Calculated properties

* tetragonal Al2GaBN4 (#121): vdW-DF2 (remark: without LO-TO splitting) maximum zone-center phonon frequency (no LO-TO splitting) 756 1/cm
* cubic InRh2Cd (#225): r2SCAN (remark: without LO-TO splitting) maximum zone-center phonon frequency (no LO-TO splitting) 189 1/cm
* rhombohedral Ti2Se3 (#167): r2SCAN (remark: without LO-TO splitting) maximum zone-center phonon frequency (no LO-TO splitting) 315 1/cm
* Ga3BN3As (P3m1): HSE06 (remark: without LO-TO splitting) maximum zone-center phonon frequency (no LO-TO splitting) 904 1/cm
* tetragonal lead(IV) sulfide (PbS2) (#140): r2SCAN (remark: without LO-TO splitting) maximum zone-center phonon frequency (no LO-TO splitting) 499 1/cm
* tetragonal MgAs2 (#98): PBEsol+D3 (remark: without LO-TO splitting) maximum zone-center phonon frequency (no LO-TO splitting) 314 1/cm
* tetragonal GaAuSe2 (#84), +1% biaxial strain in the (110) plane: HSE06 (remark: without LO-TO splitting) maximum zone-center phonon frequency (no LO-TO splitting) 287 1/cm
* orthorhombic CdAg2GeS2Se2 (#42): PBEsol (remark: without LO-TO splitting) maximum zone-center phonon frequency (no LO-TO splitting) 339 1/cm